DFT results

monoclinic CuGa2Cl8 (P2_1/c) by r²SCAN+rVV10 shifted to the HSE06 gap → n(0) 1.75, ε_inf 3.07, index of refraction n for 589 nm light 1.79, optical anisotropy Δn in the long-wavelength limit 0.069, birefringence at 589 nm 0.088, Abbe coefficient 23
monoclinic C15H16O2 (P2_1) by r²SCAN+rVV10 shifted to the HSE06 gap → n(0) 1.68, ε_inf 2.81, index of refraction n for 589 nm light 1.69, optical anisotropy Δn in the long-wavelength limit 0.038, birefringence at 589 nm 0.041, Abbe coefficient 60
orthorhombic Ba4FeTi2O10 (Cmce) by r²SCAN+U shifted to the HSE06 gap → n(0) 2.11, ε_inf 4.47, index of refraction n for 589 nm light 2.19, optical anisotropy Δn in the long-wavelength limit 0.068, birefringence at 589 nm 0.079, Abbe coefficient 20
monoclinic Y2MgCoO6 (P2_1/c) by r²SCAN+U shifted to the HSE06 gap → n(0) 2.26, ε_inf 5.09, index of refraction n for 589 nm light 2.39, optical anisotropy Δn in the long-wavelength limit 0.032, birefringence at 589 nm 0.042, Abbe coefficient 10
Sr2MnTiO6 (P4/mmm) by r²SCAN+U shifted to the HSE06 gap → n(0) 2.40, ε_inf 5.75, index of refraction n for 589 nm light 2.67, optical anisotropy Δn in the long-wavelength limit 0.068, birefringence at 589 nm 0.243, optical absorption edge at 1 μm⁻¹ (direct transitions only) 2.17 eV
rhombohedral LuCuO2 (R-3m) by r²SCAN shifted to the HSE06 gap → n(0) 2.10, ε_inf 4.40, index of refraction n for 589 nm light 2.18, optical anisotropy Δn in the long-wavelength limit 0.152, birefringence at 589 nm 0.192, Abbe coefficient 18
Rb2NaVOF5 (I4mm) by r²SCAN+U shifted to the HSE06 gap → n(0) 1.55, ε_inf 2.39, index of refraction n for 589 nm light 1.56, optical anisotropy Δn in the long-wavelength limit 0.154, birefringence at 589 nm 0.167, Abbe coefficient 57
tetragonal NiCoCrO4 (P4_1) by r²SCAN+U shifted to the HSE06 gap → n(0) 2.26, ε_inf 5.12, index of refraction n for 589 nm light 2.36, optical anisotropy Δn in the long-wavelength limit 0.014, birefringence at 589 nm 0.017, Abbe coefficient 16
tetragonal Na4CP2O7·2H2O (P-4) by r²SCAN+rVV10 shifted to the HSE06 gap → n(0) 1.55, ε_inf 2.41, index of refraction n for 589 nm light 1.57, optical anisotropy Δn in the long-wavelength limit 0.044, birefringence at 589 nm 0.046, Abbe coefficient 49
triclinic C8H12BClN4Se2Zn (P-1) by r²SCAN+rVV10 shifted to the HSE06 gap → n(0) 1.86, ε_inf 3.47, index of refraction n for 589 nm light 1.91, optical anisotropy Δn in the long-wavelength limit 0.255, birefringence at 589 nm 0.295, Abbe coefficient 23
orthorhombic InCmS3 (Pmc2_1) by r²SCAN shifted to the HSE06 gap → n(0) 2.67, ε_inf 7.12, index of refraction n for 589 nm light 2.92, optical anisotropy Δn in the long-wavelength limit 0.054, birefringence at 589 nm 0.114, optical absorption edge at 1 μm⁻¹ (direct transitions only) 2.41 eV
orthorhombic Y2Te2S (Ibam) by r²SCAN+rVV10 shifted to the HSE06 gap → n(0) 2.83, ε_inf 8.01, index of refraction n for 589 nm light 3.18, optical anisotropy Δn in the long-wavelength limit 0.167, birefringence at 589 nm 0.244, optical absorption edge at 1 μm⁻¹ (direct transitions only) 1.89 eV